Task: estimate the PBE+D3(BJ) result for a sheet of MgI2 (two layers, parallel, I over a deeper I).
Answer: ionisation energy 6.32 eV

Task: estimate the PBE result for BaTaO3 (Pm-3m, No. 221) (remark: doubtful: it includes the strain energy of another functional's geometry).
Answer: ΔHf -2.92 eV per atom

Q: What does PBEsol give for Zn3S2Se (R3, No. 146)?
A: The harmonic average of the effective mass of holes over crystal directions is 0.363 m₀.

Task: estimate the PBE result for SnSi (R-3m).
Answer: D(E) averaged from about 0.4 eV below to about 0.4 eV above EF 0.246 states/eV per atom

Task: estimate the RPBE result for AlInB2N4 (P3m1, No. 156) ((1,1) superlattice).
Answer: CBM effective mass 0.45 m₀

Q: What does r2SCAN give for Fe2Co2NiPt (P4mm) (1 + 1 superlattice)?
A: The calculated electronic band gap is 0.00 eV.

Task: estimate the GLLB-SC result for a sheet of SnBiSbTe4 (two layers, parallel, Te over a deeper Te).
Answer: calculated electronic band gap 0.77 eV

Q: What does PBE+D3(BJ) give for a two-dimensional (2D) nanosheet of InS (double layer, 180° relative rotation, S facing a hollow of the other layer)?
A: The lattice constant a is 3.875 Å, the mean nearest-neighbor separation is 2.534 Å, the vertical height h between the lowest and highest atoms is 13.20 Å and the centre-to-centre interlayer spacing is 8.020 Å.

Task: estimate the PBEsol+D3(BJ) result for Al2LaSbO6 (P4/mmm, No. 123) ((2,2) superlattice).
Answer: cell volume per atom 10.3 A^3/atom

Task: estimate the r²SCAN+D3(BJ) result for a two-dimensional (2D) nanosheet of SnZnTe2.
Answer: ΔHf -0.21 eV per atom

Task: estimate the MACE-MPA-0 (machine-learned potential) result for Nb4CNO2 (R-3m, No. 166) ((2,2) superlattice) (remark: doubtful: it relaxed to a cell whose proportions differ from the given one's by over 8%).
Answer: ΔHf -1.25 eV per atom

Q: What does PBEsol give for CoPdNi2Ge2Si2 (Pm) (1 + 1 superlattice)?
A: The D(E) averaged from about 0.4 eV below to about 0.4 eV above EF is 0.319 states/eV per atom.

Task: estimate the LDA result for Ti2SiPb (Pmmm) (remark: doubtful: the cell's symmetry or starting geometry may have kept it from a lower structure).
Answer: D(E) averaged from about 0.4 eV below to about 0.4 eV above EF 0.709 states/eV per atom

Task: estimate the revPBE+D3(BJ) result for a two-dimensional (2D) nanosheet of GaSe.
Answer: ionisation energy 5.77 eV

Task: estimate the LAK result for Fe2PdPtNi4 (Pmm2, No. 25) ((1,1) superlattice) (remark: doubtful: it includes the strain energy of another functional's geometry).
Answer: ΔHf -0.13 eV per atom

Q: What does PBEsol give for NaBiTeSe (P3m1, No. 156) ((1,1) superlattice)?
A: The harmonic average of the effective mass of holes over crystal directions is 0.312 m₀.

Q: What does revPBE+D3(BJ) give for a two-dimensional (2D) nanosheet of Al2SeS (remark: doubtful: it includes the strain energy of another functional's geometry)?
A: The ΔHf is -0.68 eV per atom.

Q: What does PBE give for alpha-Zr (P6_3/mmc, No. 194)?
A: The D_calc is 6.473 g/cc, the mean nearest-neighbor separation is 3.193 Å, the lattice constant a is 3.228 Å, the c is 5.186 Å and the mean bond length at the Zr site for 12-fold coordination is 3.211 Å.
Measurements on it find a density of 6.45 g/cm³ (hcp) and a = 3.23 Å (hexagonal).

Task: estimate the r2SCAN result for chalcopyrite AgAlS2 (remark: doubtful: it includes the strain energy of another functional's geometry).
Answer: ΔHf -0.92 eV per atom

Q: What does r²SCAN+rVV10 give for a two-dimensional (2D) nanosheet of IrO2 (bilayer, one layer rotated by 180°, O directly above O)?
A: The D(E) averaged from about 0.2 eV below to about 0.2 eV above EF is 0.805 states/eV per atom.

Task: estimate the PET-OMAD-S+D3(BJ) (machine-learned potential) result for LiGaSeS (P2/c, No. 13) ((2,2) superlattice).
Answer: isotropic shear modulus μ (Hill approximation) 30.26 GPa, E_Hill 77.82 GPa, ν_VRH 0.286, longitudinal sound velocity vl (polycrystalline) 4.654 km s⁻¹, transverse wave speed cT in a polycrystalline solid 2.549 km s⁻¹ and Debye temperature (elastic) 330.9 K

Task: estimate the r2SCAN result for CdHgSSe (P222_1, No. 17) ((1,1) superlattice) (remark: doubtful: it includes the strain energy of another functional's geometry).
Answer: ΔHf -0.48 eV per atom

Task: estimate the PBEsol result for ZrTiTa2W2 (Pmna, No. 53) ((2,2) superlattice).
Answer: ΔHf 0.15 eV per atom

Q: What does rev-vdW-DF2 give for Mn2S2TeSe (Pm, No. 6) ((1,1) superlattice)?
A: The D(E) averaged from about 0.4 eV below to about 0.4 eV above EF is 0.538 states/eV per atom, the spin polarisation in the vicinity of the Fermi level is -24.54 % and the maximum local spin moment is 2.695 Bohr magnetons.

Task: estimate the r2SCAN result for TaNbCN (Pmm2, No. 25) ((2,2) superlattice).
Answer: D(E) averaged from about 0.4 eV below to about 0.4 eV above EF 0.474 states/eV per atom

Q: What does PBE give for FeCoPtNi (R3m)?
A: The D(E) averaged from about 0.4 eV below to about 0.4 eV above EF is 1.215 states/eV per atom, the spin polarisation in the vicinity of the Fermi level is -64.50 % and the maximum local spin moment is 2.764 Bohr magnetons.

Task: estimate the revPBE result for ZrTi (P-6m2) (1 + 1 superlattice).
Answer: calculated electronic band gap 0.00 eV

Q: What does LDA give for a sheet of SnS2 (two layers, turned 180°, S over a deeper S)?
A: The calculated electronic band gap is 1.32 eV.

Task: estimate the PBEsol result for GaAlN2 (P3m1).
Answer: cell volume per atom 10.9 A^3/atom

Q: What does SevenNet-0 (machine-learned potential) give for TaNbC (P3m1, No. 156)?
A: The isotropic shear modulus μ (Hill approximation) is 66.11 GPa, the E_Hill is 181.1 GPa, the elastic stiffness c11 is 338.8 GPa, the elastic stiffness c12 is 163.4 GPa, the elastic stiffness c13 is 180.6 GPa and the elastic stiffness c33 is 368.0 GPa.

Task: estimate the LDA result for a two-dimensional (2D) nanosheet of GeC (double layer, 180° relative rotation, C facing a hollow of the other layer).
Answer: interlayer binding energy of the bilayer 0.206 J/m^2

Q: What does PBE give for a sheet of FeI2 (two layers, parallel, I over a deeper I)?
A: The net magnetic moment μ is 1.33 μB per atom.